rSCAN run on ordered In0.5Ga0.5Sb [No. 21] finished: average DOS within approximately ±0.4 eV of the Fermi level = 0.376 states/eV per atom
PBE+D3(BJ) run on Sb2SSeI2 [Pmn21] finished: theoretical Eg = 1.4 eV